Simulation summary

Sc₅Al₂O₂ (Imma) by anisotropic Eliashberg theory in r2SCAN => superconducting temperature by anisotropic Eliashberg theory in r2SCAN, with any correction for spin-orbit coupling 0.0 K
Lu3NiGa5 (P-62m), (20-21) surface, no spin by r²SCAN => surface energy 1.50 J/m²